| crystal | method | remark | result |
|---|---|---|---|
| 4H-SiC with a Hf2Nb2O9 overlayer | DFT (r2SCAN) | a learned potential made the glass | insulator density 5.62 g/cm³; insulator's optical permittivity 3.86 |
| GaN with an Al0.9Tm0.1O1.5 overlayer | DFT (r2SCAN) | a learned potential made the glass | insulator density 3.65 g/cm³; insulator's optical permittivity 2.75 |
| amorphous Si0.5Ti0.5O1.71N0.19 on 4H-SiC | DFT (r2SCAN) | a learned potential made the glass | insulator density 2.63 g/cm³; insulator's optical permittivity 3.25 |
| GaN with a B0.6Lu0.4O1.5 overlayer | DFT (r2SCAN) | a learned potential made the glass | insulator density 5.34 g/cm³; insulator's optical permittivity 2.79 |
| 4H-SiC with a Nb0.7Ge0.3O2.35 overlayer | DFT (r2SCAN) | a learned potential made the glass | insulator density 3.31 g/cm³; insulator's optical permittivity 3.21 |
| GaN with a MgO0.86N0.1 overlayer | DFT (r2SCAN) | a learned potential made the glass | insulator density 2.93 g/cm³; insulator's optical permittivity 3.14 |
| amorphous Al2Zn2O5 on GaN | DFT (r2SCAN) | a learned potential made the glass | insulator density 3.77 g/cm³; insulator's optical permittivity 2.98 |
| 4H-SiC with a Ta0.8Al0.2O2.3 overlayer | DFT (r2SCAN) | a learned potential made the glass | insulator density 6.38 g/cm³; insulator's optical permittivity 3.74 |
| 4H-SiC with an Al0.8Zr0.2O1.6 overlayer | DFT (r2SCAN) | a learned potential made the glass | insulator density 3.49 g/cm³; insulator's optical permittivity 3.03 |
| GaN with a SiO2 overlayer | DFT (r2SCAN) | a learned potential made the glass | insulator density 2.31 g/cm³; insulator's optical permittivity 2.18 |
| amorphous Al2Ge2O7 on GaN | DFT (r2SCAN) | a learned potential made the glass | insulator density 3.19 g/cm³; insulator's optical permittivity 2.50 |
| amorphous Si0.8Ti0.2O2 on 4H-SiC | DFT (r2SCAN) | a learned potential made the glass | insulator density 2.36 g/cm³; insulator's optical permittivity 2.44 |
| GaN with a Si0.9B0.1O1.95 overlayer | DFT (r2SCAN) | a learned potential made the glass | insulator density 2.23 g/cm³; insulator's optical permittivity 2.15 |
| 4H-SiC with a Nd0.7Al0.3O1.5 overlayer | DFT (r2SCAN) | a learned potential made the glass | insulator density 5.80 g/cm³; insulator's optical permittivity 3.73 |
| GaN with a Si0.8B0.2O1.38N0.35 overlayer | DFT (r2SCAN) | a learned potential made the glass | insulator density 2.25 g/cm³; insulator's optical permittivity 2.36 |
| amorphous Sn0.8Hf0.2O1.22N0.52 on GaN | DFT (r2SCAN) | a learned potential made the glass | insulator density 6.53 g/cm³ |